α-AlF₃ in #167, hydrogen interstitial defect (Hᵢ); r2SCAN; distance from the H atom to its nearest neighbour, F (charge +1) 1.13 Å; distance from the H atom to its nearest neighbour, Al (charge -1) 1.69 Å